Q: What does HSE give for ordered Hf0.75Ti0.25Se1.75Te0.25 [P3m1] (remark: doubtful: it includes the strain energy of another functional's geometry)?
A: The formation energy is -1.42 eV/atom.

Task: estimate the HSE result for Ba2SrY3Ag3In3 [Imm2].
Answer: formation energy -0.30 eV/atom

Task: estimate the HSE result for ordered Cs0.25Rb0.25K0.5CaSb [I4mm].
Answer: formation energy -0.90 eV/atom

Q: What does PET-MAD-S 1.6 (machine-learned potential) give for Pt2Nb3 [I4/mmm]?
A: The formation energy is -0.47 eV/atom.

Q: What does PET-OMat-S (machine-learned potential) give for SnFeY3 [Pm-3m]?
A: The formation energy is -0.16 eV/atom.

Task: estimate the r²SCAN result for Rh2NpGe2 [I4/mmm] (remark: doubtful: it includes the strain energy of another functional's geometry).
Answer: formation energy -0.78 eV/atom

Q: What does HSE give for Pd3CrAs2 [Ibam] (remark: doubtful: it includes the strain energy of another functional's geometry)?
A: The formation energy is -0.37 eV/atom.

Q: What does OFR2 give for Sn2In3Pd4Sb [P3m1]?
A: The formation energy is -0.43 eV/atom.

Task: estimate the WC result for Cs2GeBr4 [I4/mmm].
Answer: formation energy -1.62 eV/atom

Task: estimate the vdW-DF2 result for Co3ScB2 [P6/mmm].
Answer: formation energy -0.44 eV/atom

Task: estimate the r²SCAN result for MoY3Se6 [R-3] (remark: doubtful: it includes the strain energy of another functional's geometry).
Answer: formation energy -1.55 eV/atom

Q: What does GGA-PBEsol give for ordered Mg0.5Zn0.5MoP2 [P-3m1]?
A: The formation energy is -0.45 eV/atom.

Q: What does r²SCAN give for Ta12NiRh3 [Fm-3]?
A: The formation energy is -0.28 eV/atom.

Q: What does GGA-PBEsol give for NiAg3O6 [Cmmm]?
A: The formation energy is -0.11 eV/atom.

Task: estimate the r2SCAN+D3(BJ) result for ordered TiS0.5Se0.5Te [R3m].
Answer: formation energy -1.03 eV/atom

Q: What does rev-vdW-DF2 give for PdGeSe4 [P2/m]?
A: The formation energy is -0.22 eV/atom.

Q: What does PET-OMat-S (machine-learned potential) give for Zn3Hg2STe4 [R3m]?
A: The formation energy is -0.31 eV/atom.

Task: estimate the HSE result for La2C2N4ClF [Pm].
Answer: formation energy -1.56 eV/atom

Task: estimate the PET-OMat-S (machine-learned potential) result for BiSn2SbTe5 [P1] (ordering with P1 symmetry, 67% of pairs unlike).
Answer: formation energy -0.20 eV/atom

Q: What does PET-OMat-S (machine-learned potential) give for Zr3SiAs [Cmcm]?
A: The formation energy is -0.78 eV/atom.

Task: estimate the LDA result for MoSeTe [P1] (remark: doubtful: it includes the strain energy of another functional's geometry).
Answer: formation energy -0.38 eV/atom

Task: estimate the SCAN+rVV10 result for ZrTe3 [P4/mmm].
Answer: formation energy -0.16 eV/atom

Q: What does PET-OMat-S (machine-learned potential) give for SnSr2Ba2S5 [P1] (ordering with P1 symmetry, 56% of pairs unlike)?
A: The formation energy is -1.77 eV/atom.

Task: estimate the GGA-PBEsol result for V2Hf3O10 [R-3m].
Answer: formation energy -2.99 eV/atom